First-principles data

crystal & space group & system & functional & remark & formation energy [eV] \\
\hline
ordered ZrSnS$_{3.5}$Se$_{0.5}$ & Pm & neutral $\mathrm{Zr_{i}}$, relative to the pure elements, supercell of 24 atoms & r2SCAN+D3(BJ) & - & -3.4 \\
MoVS2Se2 & P-6m2 & neutral V-on-Mo antisite, 24-atom cell, from the pure elements & r2SCAN+D3(BJ) & - & 0.1 \\
alpha-B$_{2}$CaH$_{8}$ & Fddd & neutral $\mathrm{V_{H}}$ (site 1 of 2), relative to the pure elements, supercell of 44 atoms & DFT (PBEsol) & - & 1.9 \\
ordered Ge$_{0.1875}$Si$_{0.8125}$ & Pmm2 & neutral $\mathrm{V_{Si}}$ (site 9 of 9), supercell size: 32 atoms, chemical potential limit: Ge-rich & r2SCAN meta-GGA & doubtful: it includes the strain energy of another functional's geometry & 3.4 \\
SScSe & P$\bar{1}$ & neutral $\mathrm{V_{Sc}}$, relative to the pure elements, supercell of 36 atoms & PET-MAD-S 1.6 (machine-learned potential) & - & 7.4 \\
Ag$_{5}$AlAu$_{2}$ & Pbam & neutral $\mathrm{Ag_{Al}}$, relative to the pure elements, supercell of 32 atoms & DFT (PBEsol) & doubtful & 0.6 \\
Cr$_{5}$MnSi$_{2}$ & P$\bar{4}$m2 & neutral $\mathrm{Si_{Cr}}$ (site 2 of 2), relative to the pure elements, supercell of 32 atoms & r2SCAN meta-GGA & - & 0.6 \\
ordered Mg$_{0.125}$Hg$_{0.5}$Zn$_{0.375}$S & P3m1 & neutral $\mathrm{Zn_{Hg}}$ (site 2 of 4), relative to the pure elements, supercell of 48 atoms & MACE-MPA-0+D3(BJ) (machine-learned potential) & - & -1.4 \\
Rb2VF4 & I4/mmm & neutral F vacancy (next to 2 V), 28-atom cell, from the pure elements & r2SCAN meta-GGA & - & 6.6 \\
BaBiO$_{6}$Pt & P312 & neutral $\mathrm{Pt_{i}}$, relative to the pure elements, supercell of 27 atoms & HSE06 hybrid DFT & doubtful: it includes the strain energy of another functional's geometry & -3.5 \\
HfK$_{2}$O$_{6}$Po & Fm$\bar{3}$m & neutral $\mathrm{Hf_{K}}$, relative to the pure elements, supercell of 30 atoms & optB88-vdW & doubtful: it includes the strain energy of another functional's geometry & -4.2 \\
Co5NiSe8 & I-4m2 & neutral Co vacancy (4-fold site), 28-atom cell, from the pure elements & HSE06 hybrid DFT & doubtful: it includes the strain energy of another functional's geometry & -0.3 \\
ordered Pb$_{2}$SnSe$_{1.5}$Te$_{1.5}$ & P1 & neutral $\mathrm{Sn_{Se}}$ (site 1 of 3), relative to the pure elements, supercell of 24 atoms & HSE06 hybrid DFT & doubtful: it includes the strain energy of another functional's geometry & 2.6 \\
CaClO & - & neutral $\mathrm{V_{O}}$ in a sheet, relative to the pure elements, supercell of 24 atoms & MS0 & doubtful: it includes the strain energy of another functional's geometry & 1.2 \\
Al$_{5}$As$_{5}$GaP & R3 & neutral $\mathrm{V_{Al}}$ (site 3 of 3), relative to the pure elements, supercell of 24 atoms & MACE-MPA-0+D3(BJ) (machine-learned potential) & - & 3.8 \\
AlCa$_{5}$Mg$_{4}$ & P4/mmm & neutral $\mathrm{V_{Ca}}$ (site 1 of 3), relative to the pure elements, supercell of 40 atoms & OFR2 & doubtful: it includes the strain energy of another functional's geometry & 1.4 \\